harmonic transition-state theory on optB88-vdW//rev-vdW-DF2 predicts that the reaction Mo(C6H6)(NH3)* → Mo(C6H6)(NH2)* + H* on Mo/N-terminated β-Mo2N(001) (remark: the same calculation in rev-vdW-DF2 missed its lab check on barriers) has a log10 of the backward rate constant in s⁻¹ (300 °C, per site at unit coverages) of -0.6.

PBEsol + Landauer transport predicts that interstitial C solute at the asymmetric 53° boundary with planes (12 -10 -2 3) and (-4 -6 10 13) in hcp Ru (number 24 of 123 candidate sites, most stable first, ranked by a machine-learned force field, solute areal density 0.77 nm⁻²) (remark: the same calculation in r2SCAN missed its lab check on pure metals' clean boundaries) has a specific resistance added to the clean boundary's of 0.018 fΩ m², a specific resistance of 0.805 fΩ m², a mean electron reflection probability (incident from the (12 -10 -2 3) grain) of 52.4 %, a mean electron reflection probability (incident from the (-4 -6 10 13) grain) of 59.5 % and a Landauer conductance per area of 0.6951 ×10¹⁵ S/m².

CCSD(T) with measured sublimation enthalpies gives the reaction Rh(C2H4)2Cp(g) + 1/4 CH3OH(g) → Rh(s) + 2 C2H4(g) + 5/2 C2H2(g) + 1/4 CO(g) + 1/2 H2(g) a reaction enthalpy at 298 K of 4.99 eV.

r2SCAN on r2SCAN+rVV10 geometries predicts that an Al atom (bonded to 3 F) of gaseous aluminium trifluoride (AlF3) (isolated molecule) has a Bader charge of Al (ground state) of 2.50 e and a Bader charge of Al (with the core hole, counting its charge) of 3.04 e.

DD-r2SCAN predicts that a Li-for-Hf substitution in monoclinic hafnium(IV) oxide (total magnetization (μB): 2 for q = +1, 1 for q = 0) (remark: the same atoms are lower as another defect; such values missed their lab check) has an effective phonon energy (charge +1, along the +1/0 configuration coordinate) of 33 meV, a relaxation energy (charge 0, from the geometry of charge +1) of 1.57 eV, a Huang Rhys factor (charge 0, from the geometry of charge +1) of 36, an effective phonon energy (charge 0, along the +1/0 configuration coordinate) of 40 meV and an emission width at 0 K (electron capture at charge +1) of 0.59 eV.

TASK gives a regular C-C bond with added F near the interface of SiO2 on the polar faces of 4H-SiC (model 4) (1.1 Å into the 4H-SiC from its (0001) silicon-face interface with SiO2 (interface 1)) (remark: one site in one model; shallow levels aren't counted; the passivant doesn't stay bonded at the defect; the defect moves or rebonds away from this site) a stable charge with the Fermi level at the VBM of 4H-SiC of 1 e and a stable charge with the Fermi level at the CBM of 4H-SiC of -1 e.

ωB97M-V//r2SCAN+rVV10 predicts that the reaction O-SiH(NMe2)2* → O-SiH(NMeCH2)* + HNMe2 (hydrogen transfer between ligands; following O-H* + SiH(NMe2)3 → O-SiH(NMe2)2* + HNMe2; the grafted Si is bonded to one O of the surface) on α-cristobalite SiO2(101) with single silanols (one OH per surface Si) at 4.9 per nm² (cell cross-section 1.63 nm² parallel to the surface) (remark: not checked against measurements; other bonds change too) has a reaction energy (to the separated products) of 2.66 eV, a reaction energy (to the adsorbed products, before desorption) of 1.45 eV and a desorption energy of the gaseous product of 1.20 eV.

LAK on r2SCAN geometries predicts that an O atom (bonded to 2 Ga and 1 Zn; 2.94 Å from the defect) at interstitial H (charge +1; as a hydroxyl; nearest metals In at 2.4 Å, In at 2.6 Å, Ga at 2.9 Å, In at 3.0 Å and Ga at 3.1 Å) in glassy InGaZnO4 (remark: such values missed their lab check; a learned potential made the glass) has a quadrupole coupling C_Q of ¹⁷O of 5.50 MHz.

rev-vdW-DF2 predicts that the reaction 1/2 [RhCl3]2(g) + 4 AlI3(g) → RhAl(s) + 3 AlClI2(g) + 3 I2(g) (remark: this method missed its lab check, putting depositions too far uphill) has an electronic reaction energy of -1.33 eV, a reaction free energy with each gas at 1 bar (200 °C) of -2.16 eV, a reaction free energy with each gas at 1 bar (300 °C) of -2.32 eV and a reaction free energy with each gas at 1 bar (400 °C) of -2.48 eV.

rev-vdW-DF2 gives the C6H6 adsorbate on Mo(321) (remark: this method missed its lab check on binding energies) a harmonic free energy of adsorption at 10 Pa (200 °C) of -1.29 eV, a harmonic free energy of adsorption at 10 Pa (300 °C) of -1.03 eV and a harmonic free energy of adsorption at 10 Pa (400 °C) of -0.77 eV.

LAK on r2SCAN geometries predicts that an O atom (bonded to 2 In and 1 Zn; 3.96 Å from the defect) at an O vacancy holding two H (charge +2; as one H on metal and a hydroxyl; the missing O was bonded to 1 In, 1 Ga and 1 Zn; nearest metals Ga at 2.1 Å, Zn at 2.5 Å, In at 2.7 Å, Zn at 3.3 Å and Ga at 3.5 Å) in amorphous indium gallium zinc oxide with an atomic ratio of In:Ga:Zn = 1:3:6 (remark: such values missed their lab check; a learned potential made the glass) has a quadrupole coupling C_Q of ¹⁷O of 4.54 MHz.

r2SCAN on r2SCAN+rVV10 geometries gives the adsorbed product of the step Ti(NMe2)4 → Ti(NMe2)3* + NMe2* on bare W(110) (coverage 0.88 per nm²) (remark: the product may have lower forms) a work function with the adsorbate of 3.22 eV.

unimolecular rate theory on r2SCAN-D4//PBE0-D3(BJ) predicts that gaseous AlH2F (10 Pa in 100 Pa N2) (remark: the same calculation in ωB97M-V missed its lab check on main-group rates; the program warned about an electronic state) has a log10 of the total one-step unimolecular decomposition rate in s⁻¹ (100 °C) of -32.3, a log10 of the total one-step unimolecular decomposition rate in s⁻¹ (200 °C) of -23.0, a log10 of the total one-step unimolecular decomposition rate in s⁻¹ (300 °C) of -17.0 and a log10 of the total one-step unimolecular decomposition rate in s⁻¹ (400 °C) of -12.8.

When SiC (4H, P63mc) is measured, the defect level below the conduction band is 275 meV (for S, donor, shallower level, assigned to hexagonal site, Hall effect). r²SCAN gives a S-for-Si substitution in 4H-carborundum (at the k site of Si, total magnetic moment 1 μ_B for q = +1 and 0 μ_B for q = 0) (remark: the same atoms are lower as another defect; this method missed its lab check) a transition level above valence band (+1/0) of 1.85 eV and a transition level below conduction band (+1/0) of 0.76 eV.

ωB97M-V without VV10//ωB97X-D3(BJ) gives gaseous Zr(OEt)2 (name: diethoxozirconium) (remark: not checked against measurements; a ground state's spin is unsure; spin-contaminated) a mean static electronic polarizability of 22.0 Å³.

r2SCAN+rVV10 predicts that coherently strained V on Ni(111) (1 ML film) has a work function of 5.75 eV, a shortest distance from the first layer to substrate Ni of 2.52 Å, a Bader charge per atom of the first layer of 0.29 e, a magnitude of the top layer's Hirshfeld spin moment per atom of 0.08 μB and a top layer's d-band centre relative to the Fermi level of 0.63 eV.